Task: estimate the r2SCAN+rVV10 result for K2ScUTe4 (space group P2/m).
Answer: calculated least direct gap 0.15 eV and calculated band gap with spin-orbit coupling 0.00 eV

Q: What does HSE06 give for Li4AgBr5 (space group P3m1)?
A: The calculated least direct gap is 3.46 eV and the calculated band gap with spin-orbit coupling is 3.39 eV.

Task: estimate the r2SCAN+U result for Li3Ni2F7 (space group Cmc21).
Answer: calculated least direct gap 5.19 eV

Task: estimate the HSE06 result for YAuOSe (space group P21).
Answer: calculated least direct gap 2.76 eV, calculated band gap with spin-orbit coupling 2.60 eV and calculated least direct gap with spin-orbit coupling 2.68 eV

Task: estimate the HSE06 result for C19H13N (space group C2/c).
Answer: calculated least direct gap 2.59 eV and calculated band gap with spin-orbit coupling 2.59 eV

Task: estimate the HSE06 result for KPbHF6 (space group P1).
Answer: calculated least direct gap 5.36 eV, calculated band gap with spin-orbit coupling 5.24 eV and calculated least direct gap with spin-orbit coupling 5.37 eV

Q: What does HSE06 give for HgIn2NpCl6 (space group R3)?
A: The calculated least direct gap is 2.12 eV.

Q: What does HSE06 give for K2PbCr2O8 (space group R-3m)?
A: The calculated least direct gap is 3.70 eV, the calculated band gap with spin-orbit coupling is 3.42 eV and the calculated least direct gap with spin-orbit coupling is 3.48 eV.

Task: estimate the r2SCAN+rVV10 result for Cs3Y2I9 (space group P63/mmc).
Answer: calculated least direct gap 2.88 eV and calculated band gap with spin-orbit coupling 2.70 eV

Task: estimate the HSE06 result for SbB2O4F (space group P32).
Answer: calculated least direct gap 5.72 eV, calculated band gap with spin-orbit coupling 5.54 eV and calculated least direct gap with spin-orbit coupling 5.62 eV

Q: What does r2SCAN+U give for K2MgNiF6 (space group P4/mmm)?
A: The calculated least direct gap is 5.27 eV.

Q: What does HSE06 give for potassium enneahydridorhenate (space group P-62m)?
A: The calculated least direct gap is 6.52 eV, the calculated band gap with spin-orbit coupling is 6.33 eV and the calculated least direct gap with spin-orbit coupling is 6.41 eV.

Task: estimate the HSE06 result for CaCoP2O7 (space group P-1).
Answer: calculated least direct gap 4.96 eV

Q: What does r2SCAN+rVV10 give for NaTlIn2Br4 (space group P2/m)?
A: The calculated least direct gap is 1.57 eV and the calculated band gap with spin-orbit coupling is 1.32 eV.

Task: estimate the HSE06 result for Cm2GeCl2 (space group P-3m1).
Answer: calculated least direct gap 0.54 eV and calculated band gap with spin-orbit coupling 0.47 eV

Q: What does HSE06 give for MnAlPaO5 (space group C2/c)?
A: The calculated least direct gap is 3.42 eV and the calculated band gap with spin-orbit coupling is 3.14 eV.